compound	symmetry	functional	calculated E_gap [eV]	expt.
Lu3YS6	Fdd2	HSE06	2.59	-
Li11Mg2N5	P63/mmc	HSE06	2.87	-
CaPbCdF6	P-3m1	G0W0 with spin-orbit coupling	6.06	-
CrTe2	P3m1	r2SCAN+rVV10	0.00	-
In8Ga24BiP31	Cm	r2SCANh	1.00	-
Li5Ba6Cu5MgGe4Si2S24	P1	HSE06	2.76	-
Bi7RuO8(NO3)8	P2	HSE06	2.69	-
WB3	P-6m2	r²SCAN	0.00	-
K16Ti15OsS40	P1	r2SCANh	1.50	-
CsRu2Si2	I4/mmm	r²SCAN	0.00	-
LaMn2AuTe2O12	P-1	r2SCAN+U	0.85	-
InGa3As4	I-42m	G0W0 with spin-orbit coupling	1.01	In0.25Ga0.75As (alloy, F-43m): band gap = 1.18 eV (film, strained on GaAs, optical measurement)